Q: What does HSE06 on r2SCAN+rVV10 geometries give for rock salt GaN with Mg on 6.25% of the cation sites and Mo on 2.08% of the cation sites (stress-free, one quasi-random Ga44Mg3MoN48 cell) (remark: the same calculation in r2SCAN+rVV10 missed its lab check)?
A: The relative energy (wurtzite phase = 0) is 824.7 meV per formula unit.

Task: estimate the ωB97M-V/SMD//B3LYP-D4 result for HF attack on a SiF3-OSi(OH)3 cluster representing SiO2 with Si–O bond rupture in aqueous medium (associative attack at 1 molar etchant, with 6 more water molecules included explicitly) (remark: this method missed its lab check).
Answer: G_rel of the reactant complex (RC) at 25 °C, with the infinitely separated reactants set to zero 10.9 kJ/mol, activation free energy ΔG‡ from the isolated reactants to TS1 at 25 °C (H transfer with formation of the Si-F bond) 23.5 kJ/mol, Gibbs free energy of the first intermediate (adduct) relative to the separated reactants at 25 °C -17.8 kJ/mol, ΔG of TS2 vs. separated reactants (Si–O formation, 25 °C) 3.2 kJ/mol, ΔG(IM2) relative to isolated reactants (adduct, T = 25 °C) -13.3 kJ/mol and ΔG‡ for H transfer via TS3 measured from the separated reactants at 25 °C -11.8 kJ/mol

Task: estimate the RPBE result for diffusion of silicon along the Σ5 (210)[001] symmetrical tilt grain boundary in body-centered cubic molybdenum (remark: the same calculation in r2SCAN missed its lab check).
Answer: excess energy of Si on a substitutional site over the most favorable Si configuration there 0.00 eV, energy of the Si–vacancy pair on the Mo lattice sites above the Si ground-state configuration there 1.10 eV and relative energy of the Si interstitial or interstitialcy, referenced to the most stable Si state there 1.53 eV

Task: estimate the rev-vdW-DF2 result for the reaction cyclo[C(CHCH2)CH(O)CHCHCH]* + O* → cyclo[C(CHCH)CH(O)CHCHCH]* + OH* on Rh(100) (remark: this method missed its lab check).
Answer: ΔE‡ from the separately adsorbed reactants 1.33 eV

Q: What does PBEsol on HSE06 geometries give for a tin-for-lanthanum substitution in hexagonal La2O3 (No. 164) (charge 0, spin 1/2, about C3v symmetry, nucleus: La with 7 O at 2.40 to 2.74 Å, 5.63 Å from the atom with the most spin, mean of 3 alike) (remark: this charge is never the stable one; the isotropic part lacks core polarization)?
A: The isotropic part of the ¹³⁹La hyperfine tensor is 18.3 MHz and the anisotropic ¹³⁹La hyperfine coupling constant b (A∥ = a + 2b) is 2.04 MHz.

Q: What does HSE06 ΔSCF on r2SCAN+rVV10 geometries give for a Cl atom (bonded to 2 In of the surface) of reacted SiH2Cl2 (split into ClH2Si (on O) and Cl (on In)) on In2O3(111) (bixbyite, clean surface) (0.56 nm⁻² coverage) (remark: its lab check passed, but had no case like this; other products may be lower)?
A: The EB(Cl 2p3/2) (adsorbate-free surface E_vac = 0, calibrated to one experimental line) is 203.34 eV.

Task: estimate the HSE06 hybrid DFT result for a nitrogen–nitrogen defect pair (N_O–N_O) in baddeleyite (ZrO2) (charge -1, spin 1/2, on the O site with 4 Zr at a mean 2.21 Å and the O site with 4 Zr at a mean 2.21 Å, about Ci symmetry, nucleus: O with 4 Zr at 2.15 to 2.30 Å, 2.79 Å from the atom with the most spin, mean of 2 alike) (remark: this charge is never the stable one).
Answer: oxygen-17 hyperfine interaction tensor eigenvalue closest to zero -1.00 MHz, oxygen-17 hyperfine interaction tensor eigenvalue with the middle absolute value -1.04 MHz, ¹⁷O HFC principal value Aii (greatest in magnitude) -8.16 MHz and core contribution to the ¹⁷O Fermi contact term 1.76 MHz

Task: estimate the r2SCAN+rVV10 result for the reaction La* + 3 Cl* + H2(g) → La vacancy + LaHCl2(g) + HCl(g) at a top La atom (originally bonded to 8 Cl) on LaCl3 (10-10) surface (1.96 nm^2 surface supercell) (remark: this method missed its lab check on which materials etch).
Answer: overall ΔE per removed atom 7.42 eV

Task: estimate the r2SCAN+rVV10 result for antipolar orthorhombic (Pbca) ZrO2 with N on 3.12% of the anion sites and compensating vacancies on 1.56% of the O sites (clamped to the polar phase's (001) plane at +2% biaxial strain, in its own lowest orientation, Zr32O61N2 cell).
Answer: ECN(Zr) 6.7, average bond length lav of Zr 2.161 Å, ECN(O) 3.4, average bond length lav of O 2.160 Å, ECN(N) 3.8 and average bond length lav of N 2.143 Å

Task: estimate the DFT-LDA result for perovskite SrTiO3 with 1 Sr replaced by Nd and 1 Ti by Al in a supercell of 8 formula units (single stress-free SQS, space group P1, pseudocubic axes a ≤ b ≤ c, single-domain response at 0 K and constant strain) (remark: the same calculation in r2SCAN+rVV10 missed its lab check; the cell is polar, so this may be a frozen ferroelectric's response; omits the quantum motion that keeps real SrTiO3 non-polar).
Answer: smallest eigenvalue of the static dielectric tensor 116, second-largest principal static dielectric constant 149 and largest principal component of the total (electronic + ionic) static dielectric tensor 186

Q: What does rev-vdW-DF2 give for the band of the Si-O stretch of O bonded to Hf and Si (one mode per cell) at the reacting site after the step Hf-O-H* + InMe3 → Hf-O-InMe2* + CH4 (earlier: HfCl4 binds at O-H and loses Cl as HCl, then H2O replaces the grafted group's Cl with OH, releasing HCl (three times)) on SiO2(101) (α-cristobalite, 4.9 single silanols/nm²) (supercell cross-section 1.6 nm²) (remark: the product may have lower forms)?
A: The average interatomic distance in the bonds that stretch is 1.621 Å.

Q: What does r2SCAN on r2SCAN+rVV10 geometries give for a Zn atom (bonded to 2 C, and to O of the surface) of intact adsorbed ZnEt2 on monoclinic HfO2 with a fluorinated (001) face carrying bridging fluorine at an areal density of 7.6 nm⁻² (0.95 nm⁻² coverage) (remark: one of several forms of this termination; the surface is metastable, as it has a lower form)?
A: The Bader effective charge of zinc in the ground state is 0.92 e, the final-state partial charge on Zn from Bader analysis, including the charge of the core hole is 1.48 e and the Bader electron gain ΔN of the adsorbate in response to core ionization (overestimates the transferred charge) is 0.16.